Calculated properties

Within PET-OMAD-S (machine-learned potential), ordered ZrTe1.25S0.75 (space group Cm) (remark: doubtful: it includes the strain energy of another functional's geometry) is found to have a mixing energy relative to ZrTe2 and ZrS2 in the P63mc structure of 5.403 meV per atom.